methylated amorphous SiO₂ with 2.8 Si-CH₃/nm² and 1.4 OH/nm² (model of SiOCH), butanethiol adsorbed, A = 1.45 nm², P = 10 Pa; transition-state theory on ωB97M-V//r²SCAN+rVV10 (remark: not checked against measurements; one patch of a glass that a learned potential made; the slab may have a lower form); log10 of the equilibrium fractional coverage by the intact molecule, ignoring reactions (250 °C): -6.2
W native oxide, modeled as a-WO₃ with 4.1 OH/nm², dichlorobis(cyclopentadienyl)hafnium adsorbed, A = 1.46 nm², P = 10 Pa; transition-state theory on rev-vdW-DF2//r²SCAN+rVV10 (remark: not checked against measurements; one patch of a glass that a learned potential made); log10 of the equilibrium fractional coverage by the intact molecule, ignoring reactions (250 °C): -6.1
NH₂/NH₃-terminated AlN(0001), with NH₂ on 3/4 and NH₃ on 1/4 of the topmost Al atoms, tetrakis(tert-butoxo)hafnium adsorbed, A = 1.00 nm², P = 10 Pa; transition-state theory on ωB97M-V//r²SCAN+rVV10 (remark: not checked against measurements; crowded by its periodic images; the polar slab has an unscreened field); log10 of the equilibrium fractional coverage by the intact molecule, ignoring reactions (250 °C): -4.0
β-Si₃N₄(0001) with 6.0 × 10¹⁴ cm⁻² OH and 6.0 × 10¹⁴ cm⁻² NH, tricarbonyl(1,3-cyclohexadiene)ruthenium adsorbed, A = 1.50 nm², P = 10 Pa; transition-state theory on rev-vdW-DF2//r²SCAN+rVV10 (remark: not checked against measurements; the slab has a lower form); log10 of the equilibrium fractional coverage by the intact molecule, ignoring reactions (250 °C): -9.8
hydroxylated m-ZrO₂(1̄11) surface (4.5 bridging OH/nm²), H2O adsorbed on a full inhibitor layer of butanethiol (bound by BuSH + OH* → C4H9S* + H2O; 3.0 per nm²), A = 1.33 nm², P = 10 Pa; transition-state theory on ωB97M-V//r²SCAN+rVV10 (remark: r2SCAN+rVV10 missed its lab check on layers' densities and losses); log10 of the equilibrium fractional coverage by the intact molecule, ignoring reactions (250 °C): -3.6
Cu (111), bare, isopropoxodimethylaluminium adsorbed on a full inhibitor layer of acetylacetone (enol) (bound by Hacac → C5H7O2* + ½ H2; 2.7 per nm²), A = 1.48 nm², P = 10 Pa; transition-state theory on optB88-vdW//r²SCAN+rVV10 (remark: not checked against measurements; the inhibitors move aside, over an unknown barrier; with estimated vibrations); log10 of the equilibrium fractional coverage by the intact molecule, ignoring reactions (250 °C): -0.3
bare Ru(0001), tetrakis(dimethylamido)hafnium adsorbed on a full inhibitor layer of 1,3-dimethylimidazol-2-ylidene (bound by IMe → C5H7N2* + ½ H2; 3.8 per nm²), 1.57 nm² cell, gas at 10 Pa; transition-state theory on r²SCAN+rVV10 (remark: not checked against measurements; with estimated vibrations); log10 of the equilibrium fractional coverage by the intact molecule, ignoring reactions (250 °C): -9.0
W (110), bare, tetrakis(tert-butoxo)hafnium adsorbed on a full inhibitor layer of trimethoxy(propyl)silane (bound by Si(nPr)(OMe)3 → SiC5H13O2* + CH2O* + ½ H2; 2.0 per nm²), A = 1.48 nm², P = 10 Pa; transition-state theory on r²SCAN+rVV10 (remark: not checked against measurements; with estimated vibrations); log10 of the equilibrium fractional coverage by the intact molecule, ignoring reactions (250 °C): -7.6